Simulation summary

Formula	Space group	Method	Split-off energy Δ0 at the VBM in r²SCAN [eV]	Valence-band-edge spin splitting calculated with r²SCAN [meV]	Coefficient of the k-linear term in the valence-band-edge spin splitting calculated with r2SCAN [eV Å]	Rashba character of the spin texture around the valence band maximum in r²SCAN [%]	Fraction of the valence-band-edge spin texture along a single axis (r2SCAN) [%]
ordered Hg₀.₅Zn₀.₅SiAs₂	I-4, #82	r2SCAN with spin-orbit coupling	0.329	0.000	0.22	0.00	50
In3Al7Sb10	C222	r2SCAN with spin-orbit coupling	0.674	0.000	0.06	0.00	96